Task: estimate the AM05 result for gold (space group R-3m).
Answer: density of states within about 0.2 eV of the Fermi level 0.289 states/eV per atom and mean Fermi velocity 12.75 10⁵ m/s

Task: estimate the DFT-LDA result for MgLaCuP2 (space group P3m1) (-2.4% (11-20) biaxial strain, out-of-plane dimension fixed).
Answer: energy relative to the unstrained cell 15.90 meV/atom and mean in-plane stress, positive in tension -5.676 GPa

Task: estimate the DFT (r2SCAN) result for ScPtPdZn (space group I-4m2).
Answer: density of states within about 0.2 eV of the Fermi level 0.344 states/eV per atom and mean Fermi velocity 6.236 10⁵ m/s

Task: estimate the r2SCAN+D4 result for Sr2CaGaN3 (space group P4/mmm) ([110]–[001] shear strain: +1.8%).
Answer: energy relative to the unstrained cell 0.606 meV/atom and shear stress 0.592 GPa

Task: estimate the DFT (r2SCAN) result for TiNi4Al5 (space group P4/mmm) (lattice parameters set to CoNi4Al5 values).
Answer: mean distance to the nearest neighbour 2.449 Å and mean distance from the Ti site to its 8 nearest neighbours 2.701 Å

Task: estimate the OFR2 result for Pt5AlP (space group P4/mmm).
Answer: calculated band gap 0.00 eV

Q: What does HSEsol give for GaAlB3N5 (space group R3m) (-0.75% biaxial strain in the (0001) plane)?
A: The volume is 7.6 Å³/atom.

Q: What does DFT (r2SCAN) give for Ir2RhAl3 (space group Cmmm) (ε_biax = -1% in the (001) plane)?
A: The energy relative to the unstrained cell is 3.305 meV/atom and the mean in-plane stress, positive in tension is -3.912 GPa.

Q: What does DFT (PBEsol) give for Y3GaAl2N6 (space group P3m1)?
A: The shear modulus (Hill average) is 41.13 GPa, the Young's modulus (Hill average) is 112.2 GPa, the elastic constant C11 is 200.1 GPa, the elastic constant C12 is 90.74 GPa and the elastic constant C13 is 109.8 GPa.

Task: estimate the BLYP+D3(BJ) result for CsNaZnS2 (space group C2/c).
Answer: formation energy -1.47 eV/atom

Task: estimate the DFT-LDA result for ordered RbNa0.5Li0.5Se (space group P-4m2) (lattice parameters set to Rb2NaLiS2 values).
Answer: calculated band gap 2.38 eV

Task: estimate the evGW0@r2SCAN result for ScZnAlO4 (space group Imma) (on the lattice of ScZnGaO4).
Answer: calculated band gap 5.61 eV

Q: What does DFT (PBEsol) give for Zr2CoNi (space group P21/m) (ε_biax = +1% in the (001) plane)?
A: The volume is 16.0 Å³/atom.

Task: estimate the DFT (PBEsol) result for MgLaZn2Ga (space group I-4m2).
Answer: resistivity times mean free path, ρλ (in the basal plane) 15.01 10⁻¹⁶ Ω m², resistivity times mean free path, ρλ (along c) 14.16 10⁻¹⁶ Ω m², Poisson's ratio (Hill average) 0.249, longitudinal speed of sound in a polycrystal 4.511 km/s, transverse speed of sound in a polycrystal 2.607 km/s and elastic Debye temperature 315.9 K

Q: What does hybrid DFT (HSE06) give for NbN (space group I41md) (-2.4% biaxial strain in the (001) plane)?
A: The calculated smallest direct gap is 1.261 eV.

Task: estimate the evGW0@r2SCAN result for CaTlInBr2Cl2 (space group Cm).
Answer: calculated band gap 4.70 eV

Task: estimate the DFT (PBEsol) result for Rb2Li2ZrTe4 (space group C222).
Answer: volume 34.5 Å³/atom

Q: What does PET-OMAD-S (machine-learned potential) give for rock salt gallium(III) nitride (space group Fm-3m)?
A: The mean lattice thermal conductivity at 300 K is 10.54 W/(m K) and the mean lattice thermal conductivity at 300 K with a single isotope of each element is 10.60 W/(m K).
Measurements on GaN (P63mc) find a thermal conductivity of 2 W/(cm K) (300 K).

Task: estimate the DFT (PBEsol) result for NiZrO3 (space group R-3) (ε_biax = +1.5% in the (10-10) plane).
Answer: volume 11.3 Å³/atom

Q: What does LDA (VWN) give for Cu2NiPt (space group P4/mmm) (lattice parameters set to Cu2NiCo values)?
A: The magnetic moment is 0.00 μB/atom.

Task: estimate the DFT-LDA result for Ti6NbAlC4 (space group P-6m2).
Answer: density of states within about 0.4 eV of the Fermi level 0.486 states/eV per atom

Task: estimate the MACE-MPA-0+D3(BJ) (machine-learned potential) result for LuGaAl2Se6 (space group R3m).
Answer: volume 24.0 Å³/atom

Q: What does DFT (PBEsol) give for K2LiF3 (space group C2/c)?
A: The bulk modulus is 31 GPa.

Q: What does HISS give for In2GaTeSe2 (space group P3m1) (-1.6% uniaxial strain along [11-20])?
A: The calculated band gap is 0.95 eV.